Calculated properties

Formula; Space group; System; Theory; Calculated smallest direct gap [eV]
Sc2AlN3; P-3m1; uniaxial strain ∥ [0001]: -1.6%; PBEsol0; 3.641
ScSb3Te6; -; free-standing 2D crystal; BLYP; 1.176